Simulation summary

Formula & System & Theory & Remark & log10 of the net rate per site in s⁻¹ at 150 °C, ignoring competing reactions & log10 of the net rate per site in s⁻¹ at 250 °C, ignoring competing reactions & log10 of the net rate per site in s⁻¹ at 350 °C, ignoring competing reactions & log10 of the net rate per site in s⁻¹ at 450 °C, ignoring competing reactions \\
\hline
methylated amorphous SiO2 (a model of SiOCH), with 2.8 Si-CH3 and 1.4 OH per nm², carrying the product of O-H* + Ru(EtCp)2 → O-Ru(EtCp)* + EtCpH & reaction Ru(EtCp)* + H2 → RuH* + EtCpH, 1.45 nm² cell, gas at 10 Pa & transition-state theory on ωB97M-V//r2SCAN+rVV10 & not checked against measurements; a lower path may exist; a spin crossing wasn't calculated; one patch of a glass that a learned potential made; the precursor's own reaction is doubtful; the product can fall back, so it assumes a further step that takes 1 s; the slab may have a lower form & -27.9 & -20.9 & -16.2 & -12.8 \\
a-Si3N4 surface bearing 4.3 NH2 groups and 4.3 NH groups per nm² & reaction NH2* + OctSH → C8H17S* + NH3 (OctSH = 1-octanethiol), 2.33 nm² supercell, gas pressure 10 Pa & transition-state theory on r2SCAN+rVV10 & this method missed its lab check on sticking probabilities; its edge-sharing tetrahedra may be unusually reactive; one patch of a glass that a learned potential made; the slab has a lower form & -5.8 & -5.3 & -5.0 & -4.8 \\
pristine Ru(0001) & reaction Hf(NEtMe)4 → Hf(NEtMe)3* + NEtMe* (Hf(NEtMe)4 = tetrakis(ethylmethylamido)hafnium), 1.01 nm² supercell, gas pressure 10 Pa & transition-state theory on r2SCAN+rVV10 & this method missed its lab check on sticking probabilities; crowded by its periodic images; the product can fall back, so it assumes a further step that takes 1 s; with estimated vibrations & -7.4 & -6.0 & -5.1 & -4.4 \\